When BaPb3S2O10 (Cm, No. 8) is calculated with GGA-PBEsol (remark: doubtful: it includes the strain energy of another functional's geometry), the energy of mixing from Pb2SO5 and Ba2SO5 in the C2/m structure is -28.00 meV/atom.